DFT results

La<sub>6</sub>TeS<sub>12</sub> (space group R-3) by PET-OMat-S (machine-learned potential) => bulk modulus 54 GPa
Ca<sub>6</sub>Se<sub>5</sub> (space group C2/m) by r2SCAN => volume 28.0 Å³/atom
SrNiRuGe<sub>2</sub> (space group I-4m2), (001)-plane biaxial strain: -1.5% by HSE06 => lowest optical phonon at the zone centre (negative if imaginary) 132.9 cm⁻¹
ordered PbSnS<sub>1.5</sub>Se<sub>0.5</sub> (space group R-3m), -4.5% strain applied along the [0001] axis by r2SCAN => lattice constant a 4.271 Å, lattice constant c 39.35 Å, density 6.628 g/cm³, mean distance to the nearest neighbour 2.943 Å, shortest distance from Se to its first shell of neighbours 2.991 Å, longest distance from Se to its first shell of neighbours 2.991 Å
Sc<sub>2</sub>AlN<sub>3</sub> (space group Pmmm) by LDA (remark: doubtful: it includes the strain energy of another functional's geometry) => energy of formation -2.04 eV/atom
TiWIrAl<sub>3</sub> (space group Amm2) by HSE06 => energy of formation -0.52 eV/atom
Sb<sub>3</sub>InSe<sub>2</sub>S<sub>2</sub>Te<sub>2</sub> (space group Cm) by M05-2X => calculated smallest direct gap 2.543 eV
ordered LuI<sub>0.5</sub>Cl<sub>0.5</sub>Br<sub>2</sub> (space group P1) by rev-vdW-DF2 => energy of formation -2.14 eV/atom